Q: What does GAM give for MgCd3Se3Te (P3m1)?
A: The calculated largest gap near E_F is 0.286 eV and the calculated energy gap between occupied and unoccupied states is 0.286 eV.

Task: estimate the r²SCAN result for Mn₃Si₄ (001) (I4/mmm, no. 139) (9.2 Å film).
Answer: DOS within ~0.2 eV of E_F 0.597 states/eV per atom, spin polarization around the Fermi energy -55.85 % and maximum site-projected spin moment 0.637 μB

Q: What does PET-MAD-S 1.6 (machine-learned potential) give for a substitutional hafnium impurity at the zirconium site (Hf_Zr) in Zr₂PdNi₃In₂ (P4̄m2, no. 115) (1 in 8)?
A: The substitutional energy is 0.1 eV.

Q: What does rVV10 give for Pt₃TeS₅ (Cm, no. 8)?
A: The calculated band-gap energy is 0.0 eV.

Task: estimate the GGA-PBEsol result for a substitutional cobalt impurity at the nickel site (Co_Ni) in Ru₅Ni (R32, no. 155) (1 in 4).
Answer: DOS within ~0.4 eV of E_F 0.971 states/eV per atom

Task: estimate the HISS+SOC result for WTiO₄ (001) (P2₁, no. 4) (5.1 Å film).
Answer: electron affinity 5.7 eV

Task: estimate the HSE12s result for CsO₄Br (001) (I4₁/amd, no. 141) (11.1 Å film) (remark: doubtful: it includes the strain energy of another functional's geometry).
Answer: surface energy γ 0.1 J/m2

Q: What does N12 give for Ni₁₂AlAgCu₂ (P1̄, no. 2) (remark: doubtful: it includes the strain energy of another functional's geometry)?
A: The formation enthalpy is 0.0 eV atom⁻¹.